Calculated properties

r2SCAN meta-GGA run on holmium lutetium nitride (Ho6Lu2N7) [Fm-3m] finished: ΔHf = -1.87 eV/atom
r2SCAN+U run on barium niobium molybdenum oxide (Ba2NbMoO6) [Fm-3m] finished: ΔHf = -3.04 eV/atom
r2SCAN meta-GGA run on Eu2HBO5 [P1] finished: ΔHf = -2.65 eV/atom
r2SCAN+rVV10 run on potassium chromium vanadium oxide (KCrVO6) [P-1] finished: ΔHf = -2.19 eV/atom
r2SCAN meta-GGA run on thorium iridium silicide (ThIr2Si2) [P4/nmm] finished: ΔHf = -1.16 eV/atom
HSE06+D3 run on silver gold iodide (AgAuI4) [P21/c] finished: ΔHf = -0.11 eV/atom
r2SCAN+rVV10 run on sodium vanadium chloride (Na3VCl6) [P21/c] finished: ΔHf = -1.96 eV/atom
r2SCAN meta-GGA run on iron uranium oxide (Fe2UO6) [P21/c] finished: ΔHf = -2.33 eV/atom